When (NO)(SO₂)(BF₄) (P-1) (element: N) is calculated with the Bethe-Salpeter equation for an X-ray absorption spectrum (on r²SCAN's bands), the cross-section at the first peak of the N K edge by the Bethe-Salpeter equation is 17.09 Mb. When PdSi4O9N2 (P-1) is calculated with the Bethe-Salpeter equation for an X-ray absorption spectrum (on r²SCAN's bands), the cross-section at the first peak of the N K edge by the Bethe-Salpeter equation is 11.91 Mb.